Sr3Ce2ZrAs6 [C2/m]
functional: r2SCAN+rVV10
effective mass of holes in the b direction: 0.77 m0
effective mass of holes in the a direction: 0.78 m0
mh* (⊥ ab plane): 1.3 m0

Ba4RhNBr2 [P2/m]
functional: r2SCAN+rVV10
effective mass of holes in the b direction: 0.67 m0
valence-band hole effective mass at an angle of 2° to a: 1.7 m0
hole effective mass at 2 degrees from the direction perpendicular to the ab plane: 2.1 m0

Cs2SnIBrCl2 [I4mm]
functional: r2SCAN+rVV10
effective mass of holes in the a–b plane: 0.17 m0

Rb2PoBr6 [I4/m]
functional: r2SCAN+rVV10
effective mass of holes in the a–b plane: 1.3 m0
c-axis hole effective mass: 13 m0

CaLa2MnO6 [R-3]
functional: r2SCAN+U
effective mass of holes in the a–b plane: 2.4 m0
c-axis hole effective mass: 2.2 m0

monoclinic hilgardite (Ca2B5O9Cl·H2O)
functional: r2SCAN meta-GGA
hole mass 8° off [10−1]: 4.9 m0
effective mass of holes in the b direction: 20 m0
valence-band hole effective mass at an angle of 21° to a: 27 m0

SrB12H12 [P31c]
functional: r2SCAN meta-GGA
effective mass of holes in the a–b plane: 6.7 m0
c-axis hole effective mass: 6.1 m0

NaFeCmWO6 [P21]
functional: r2SCAN+U
effective mass of holes in the b direction: 24 m0